{"compound": "Ca2Pd3CuGa4", "space_group": "#115", "method": "r2SCAN", "C11 [GPa]": 114, "C12 [GPa]": 63.6, "C13 [GPa]": 90.0, "C33 [GPa]": 112, "C44 [GPa]": 23.1, "C66 [GPa]": 15.9}
{"compound": "Ta5Cr4Rh", "space_group": "P4/mmm", "method": "r2SCAN", "average Bader charge of Ta [e]": 0.49, "average Bader charge of Cr [e]": -0.29, "average Bader charge of Rh [e]": -1.26}
{"compound": "Ba2TaO4", "space_group": "#139", "method": "r2SCAN+rVV10", "G-modulus [GPa]": 19.9, "elastic modulus [GPa]": 50.9, "Poisson's ratio ν": 0.28, "crystallographic density Dx [g cm⁻³]": 5.76, "bulk modulus [GPa]": 22.5, "universal anisotropy factor AU": 48}
{"compound": "Sc4GaN2S", "space_group": "#187", "method": "r2SCAN", "average Bader charge of Sc [e]": 1.68, "average Bader charge of Ga [e]": -1.31, "average Bader charge of N [e]": -1.99, "average Bader charge of S [e]": -1.41}